Hf3TiC2N2 (space group P4/mmm) was studied in GGA-PBEsol, where its lowest optical phonon at the zone centre (negative if imaginary) equals 108.7 cm⁻¹, its resistivity from phonons at 300 K (in the basal plane) equals 15.25 μΩ cm, its resistivity from phonons at 300 K (along c) equals 20.39 μΩ cm, its electron-phonon coupling constant λ equals 0.470 and its electrons' mean free path at 300 K equals 7.541 nm.
Al3BN2P2 (space group P3m1, trigonal) was studied in HSE, where its volume equals 13.1 Å³/atom.